DFT results

r²SCAN gives Sc2TiGaC (P4/mmm) a density of states within about 0.2 eV of the Fermi level of 0.453 states/eV per atom.
SG4 gives Zn2Pt6N (P4/mmm, no. 123) a density of states within about 0.2 eV of the Fermi level of 0.507 states/eV per atom.
GGA-PBEsol predicts that PdAu (I4_1/amd, no. 141) (on the lattice of PtPd) has a resistivity times mean free path, ρλ (along c) of 10.37 10⁻¹⁶ Ω m².
PET-OMAD-S (machine-learned potential) predicts that chalcopyrite AgInSe2 (I-42d) (-1.5% uniaxial strain along [110]) has an energy relative to the unstrained cell of 0.792 meV/atom and a uniaxial stress, positive in tension of -0.614 GPa.
AM05 predicts that C54 TiSi2 (Fddd) (-3.6% biaxial strain in the (001) plane) has a density of states within about 0.2 eV of the Fermi level of 0.363 states/eV per atom, an energy relative to the unstrained cell of 46.49 meV/atom and a mean in-plane stress, positive in tension of -16.48 GPa.
DFT-LDA gives Pb5C3Ge2 (I-4m2) (remark: doubtful: it includes the strain energy of another functional's geometry) an energy of formation of 1.12 eV/atom.
DFT-LDA predicts that Na2RbP (Fm-3m, no. 225) has a calculated smallest direct gap of 0.704 eV.
HSE predicts that CdAsP (I212121) has an energy of formation of -0.15 eV/atom.